Calculated properties

Within vdW-DF-cx, ZnMgTlBO3Br2 in R3, No. 146 is found to have an electron effective mass of 0.56 m_e. Within PBEsol, BeAg2I3Br in Cm is found to have an electron effective mass of 0.24 m_e. lithium tantalum niobium oxide (Li3Ta2NbO9) in Cmmm, No. 65 was studied in PBEsol, where its electron effective mass equals 0.42 m_e. Within WC, NaGeO6I in P312, No. 149 is found to have an electron effective mass of 0.54 m_e.